DFT results

Hf0.5Zr0.5O2, tetragonal, S.G. P42/nmc, cation sites 6.25% Sr and 12.5% Nb (zero pressure, one Hf13Zr13Nb4Sr2O64 SQS) was studied in r²SCAN+rVV10 (remark: the tetragonal cell is distorted, and is tetragonal only on average), where its mean Born dynamical charge of Nb equals 6.21 e, its mean Born dynamical charge of Hf equals 5.30 e, its mean Born dynamical charge of Zr equals 5.39 e, its mean Born dynamical charge of Sr equals 2.60 e and its mean Born dynamical charge of O equals -2.64 e.